First-principles data

GdAsO4 (I41/a) by DFT (r2SCAN) → incompressibility 155 GPa
pyrochlore Y$_{2}$Mn$_{2}$O$_{7}$ by r2SCAN+U+rVV10 → incompressibility 210 GPa
ScOsP (P$\bar{6}$2m, no. 189) by DFT (r2SCAN) → incompressibility 208 GPa
Pd$_{4}$Au$_{3}$Ga (I4/mmm, no. 139) by DFT (r2SCAN) → incompressibility 167 GPa